Computed values

α-cristobalite SiO2(101) with 4.9 single silanols per nm², Sb atom (in HIOSb; bonded to O and I, and to O of the surface) of the adsorbed product of the step O-SbI2* + H2O → O-SbI(OH)* + HI (earlier: SbI3 binds at O-H and loses I as HI), coverage 0.61 per nm² by HSE06 ΔSCF on r2SCAN+rVV10 geometries (remark: not checked against measurements; the product may have lower forms; less sure, as electrons probably drifted into a level that the hole pulls down) -> Sb 3d5/2 XPS peak shift in binding energy, referenced to Sb with 3 bonded I neighbours in SbI3 vapour 0.27 eV